Calculated properties

formula; system; theory; remark; thermodynamic transition level ε(+3/+1) relative to the valence band maximum of amorphous InGa3Zn2O8 [eV]
an O vacancy with added H near the interface of amorphous HfO2 on amorphous InGa3Zn2O8; 1.0 Å into the amorphous HfO2 from interface 1; r2SCAN meta-GGA; "one site in one model; one charge is only metastable; the passivant doesn't stay bonded at the defect; includes a wider rearrangement of the stack; the same calculation in HSE06 missed its lab check"; 2.45
an O vacancy with added H near the interface of amorphous Al2O3 on amorphous InGa3Zn2O8; 2.0 Å into the amorphous Al2O3 from interface 1; HISS; "one site in one model; one charge is only metastable; the passivant doesn't stay bonded at the defect; includes a wider rearrangement of the stack; an unsure charge correction; the same calculation in HSE06 missed its lab check"; 4.17